First-principles data

formula  theory  remark  density of states within about 0.4 eV of the Fermi level [states/eV per atom]
A15 V3Sn  MS2  doubtful  1.089